* one tungsten atom incorporated on the tantalum sublattice of TaSi2 at 3.3 Å below the silicon-terminated (10-12) face: rev-vdW-DF2 distance from W to the nearest Ta 3.22 Å